Computed values

## MgB2GeO6 (R-3, rhombohedral)
DFT (LDA) results
min. optical phonon freq. at Γ (imag. as negative): 266.6 1/cm

## NbCr2C2 (R-3m)
hybrid DFT (HSE06) results
min. optical phonon freq. at Γ (imag. as negative): 120.7 1/cm

## SrNi2Si (Pmmn)
DFT-PBEsol results
min. optical phonon freq. at Γ (imag. as negative): 71.47 1/cm

## Cu8Ru (I4/mmm, tetragonal), at 12 GPa
GFN1-xTB (tight binding) results
min. optical phonon freq. at Γ (imag. as negative): 114.6 1/cm

## GePTe3 (R-3)
r2SCAN+D3(BJ) results
remark: doubtful: it relaxed to a cell whose proportions differ from the given one's by over 8%
min. optical phonon freq. at Γ (imag. as negative): 31.50 1/cm

## CuAl2-type FeGe2, at 9 GPa
MACE-MPA-0 (machine-learned potential) results
min. optical phonon freq. at Γ (imag. as negative): 128.9 1/cm

## SrBa2O3 (Immm, orthorhombic), -1.5% uniaxial strain along [010]
DFT-PBEsol results
min. optical phonon freq. at Γ (imag. as negative): 60.74 1/cm
mean clamped-ion dielectric constant: 4.194
polarization-averaged long-wavelength refractive index: 2.048

## GaAgSiSe4 (I-4, tetragonal)
PET-MAD-S 1.6 (machine-learned potential) results
min. optical phonon freq. at Γ (imag. as negative): 48.21 1/cm